Computed values

r2SCAN+rVV10 predicts that a surface O atom (bonded to Si, and to Zr of the adsorbate; accepting an H bond from O; 0.6 Å below the adsorbate-free surface's top heavy atom; one of 2 alike) beside the adsorbed product of the step O-H* + O-Zr(C5H5)(NMe2)2* → (O)2Zr(C5H5)(NMe2)* + HNMe2 (earlier: ZrCp(NMe2)3 binds at O-H and loses NMe2 as HNMe2) on OH-terminated amorphous SiO<sub>2</sub> (4.1 OH nm⁻²) (coverage 0.69 per nm²) (remark: one small patch, and a learned potential made the glass; the surface is metastable, as it has a lower form; the product may have lower forms) has an oxygen–silicon bond length of 1.61 Å, an O(surface)-Zr(adsorbate) bond distance of 2.04 Å and a hydrogen-bond distance to the H of the donor O–H group of 1.64 Å.

r2SCAN+rVV10 gives a surface O atom (bonded to Si, and to Zr of the adsorbate; 0.1 Å above the adsorbate-free surface's top heavy atom) beside reacted ZrCp(NMe2)3 (turned into C11H24N3Zr (with H from the slab, on O)) on silicon (100) surface (2×1) whose dimers each carry one hydrogen atom and one OH group, with all the groups on the same side of the row (coverage 0.85 per nm²) (remark: other products may be lower) an oxygen–silicon bond length of 1.63 Å and an O(surface)-Zr(adsorbate) bond distance of 2.03 Å.

RPBE at r2SCAN's lattice predicts that an interstitial O atom neighboring a P dopant on a C site in 4H-silicon carbide (P6<sub>3</sub>mc) (4H polytype, charge -1, Cs symmetry) (remark: the structure may be metastable in r2SCAN) has a shortest O–Si bond length at the defect of 1.662 Å.

r2SCAN+rVV10 predicts that a surface O atom (bonded to Si, and to Hf of the adsorbate; level with the adsorbate-free surface's top heavy atom) beside the adsorbed product of the step O-H* + HfCl4 → O-HfCl3* + HCl on OH/H-terminated Si<sub>0.5</sub>Ge<sub>0.5</sub>(100) (OH on Si and H on Ge of each dimer, alternating sides along the row) (coverage 0.82 per nm²) (remark: one random arrangement of the alloy; the product may have lower forms) has an oxygen–silicon bond length of 1.67 Å and an O(surface)-Hf(adsorbate) bond distance of 1.88 Å.